When alpha-rubidium azide is calculated with vdW-DF-cx, the formation energy is -0.42 eV per atom. As measured, it has a formation enthalpy of -0.29 kJ/mol, or -0.000751 eV/atom.

We ran DFT (LDA) on InGa5BAs7 in R3m and found that its formation energy is -0.15 eV per atom.

When RuSi2 in I4/mcm is calculated with RPA@PBEsol (remark: doubtful: it includes the strain energy of another functional's geometry), the formation energy is -0.26 eV per atom. Measurements on RuSi2 (phase not stated) find a formation enthalpy of -16 kcal/mol (298 K).

We ran LAK on Ti<sub>8</sub>CN in Fm-3m, No. 225 and found that its formation energy is -0.53 eV per atom.

When BaCdIn<sub>3</sub> in I-4m2, No. 119 is calculated with MACE-MPA-0 (machine-learned potential), the formation energy is -0.36 eV per atom.

When BeZnPb2As4 in I-4 is calculated with BEEF-vdW, the formation energy is -0.01 eV per atom.

When ullmannite-type IrBiTe is calculated with LAK, the formation energy is -0.22 eV per atom.

We ran RPA@r2SCAN on KLiZnO<sub>2</sub> in P3m1, No. 156 and found that its formation energy is -1.73 eV per atom.